According to r2SCAN+rVV10, HfWN2 [P-6m2] (remark: doubtful: it includes the strain energy of another functional's geometry) has an E_f of -1.14 eV atom⁻¹. As measured, bulk TlBr (Pm-3m) has a smallest direct gap of 3.02 eV. According to PBE0@PBE, rock salt TlBr(001) (10.2 Å thick layer) has a calculated minimum direct energy gap of 4.153 eV. At the PBE level, Heusler FeCo2Ge(110) (6.0 Å thick layer) (remark: doubtful: it includes the strain energy of another functional's geometry) shows an E_surf of 1.76 J/m². According to r²SCAN, TaPbSe2(11-20) [P-6m2] (5.2 Å thick layer) has an E_vac − EF of 4.52 eV. According to PET-OMat-S (machine-learned potential), Ge7C(11-20) [P3m1] (5.7 Å thick layer) has an E_surf of 0.46 J/m². At the HSE06 level, NbVO5 [Cc] shows a calculated maximum gap around the Fermi energy of 3.327 eV and a calculated gap between the highest occupied and lowest unoccupied levels of 3.327 eV. According to r²SCAN, the (001) surface of Ge7Si [C2/m] (8.0 Å film, hydrogen-capped) has a calculated band gap Eg of 1.43 eV. According to PET-OMat-S+D3(BJ) (machine-learned potential), a neutral V_{Pb} center in PbF4 [I4/mmm] (supercell of 25 atoms, under lead-rich conditions) has a defect formation enthalpy ΔHf of 11.94 eV. At the HSE06 level, Th2CeO6(001) [Immm] (17.5 Å thick layer) shows a valence band maximum below the vacuum level of 5.24 eV. At the MACE-MPA-0 (machine-learned potential) level, a neutral C interstitial in V [Im-3m] (32-atom cell, from the pure elements) shows a defect formation enthalpy ΔHf of -0.44 eV. According to PBE, Ti2SiGe [Pmmm] has an average DOS within approximately ±0.4 eV of the Fermi level of 0.630 states/eV per atom. At the PBEsol level, a neutral N vacancy in HfN [P63/mmc] (36-atom cell, N-rich) shows a defect formation enthalpy ΔHf of 3.83 eV. At the HSE03 level, Ga3Al2NP4 [R3m] shows a calculated gap between the highest occupied and lowest unoccupied levels of 0.185 eV. According to PBE, the (110) surface of NaAlAsI [Fmmm] (8.8 Å film) has a calculated band gap Eg of 0.65 eV. At the CHGNet 0.3.0 (machine-learned potential) level, Na2CoSnO4(010) [C2/m] (7.9 Å thick layer) shows an E_surf of 0.72 J/m². Experimentally, bulk AlSb (sphalerite, F-43m) has a band gap of 1.6 eV (298 K). At the HSE06 level, AlSb(110) (17.6 Å thick layer) shows a calculated band gap Eg of 1.34 eV.